Calculated properties

- MgZrSb2O8 [Immm]: r2SCAN electronic permittivity by r2SCAN 3.97
- Zn5OS4 [I-4]: r2SCAN electronic permittivity by r2SCAN 5.39
- AgCu2TaTe4 [P-42m]: r2SCAN electronic permittivity by r2SCAN 8.10
- NaAsSe2 [Cc]: r2SCAN electronic permittivity by r2SCAN 6.56
- ZnBeTe2 [P-4m2]: r2SCAN electronic permittivity by r2SCAN 7.35
- WFeSi [F-43m]: r2SCAN electronic permittivity by r2SCAN 25.83
- WMoTe2Se2 [P-6m2]: r2SCAN electronic permittivity by r2SCAN 14.39
- MgBe2N2 [P-3m1]: r2SCAN electronic permittivity by r2SCAN 4.37
- LaHfO2N oxynitride perovskite: r2SCAN electronic permittivity by r2SCAN 6.02
- SrAlH5 [P2_12_12_1]: r2SCAN electronic permittivity by r2SCAN 4.17
- AlSiP [P3m1]: r2SCAN electronic permittivity by r2SCAN 8.93
- grumiplucite (Bi2HgS4): r2SCAN electronic permittivity by r2SCAN 9.80
- HgZnBe2Te4 [Pc]: r2SCAN electronic permittivity by r2SCAN 8.22
- ZrSnO4 [Cmmm]: r2SCAN electronic permittivity by r2SCAN 4.32
- K4Tl8La4SeS11 [Pm]: r2SCAN electronic permittivity by r2SCAN 5.76
- MgBeS2 [Pna2_1]: r2SCAN electronic permittivity by r2SCAN 4.34